Zr3Cu4Si4 (space group Immm, orthorhombic), neutral Cu vacancy, Cu-rich; r2SCAN; unrelaxed defect formation energy: 1.02 eV; change in total magnetization: 0.0 μ_B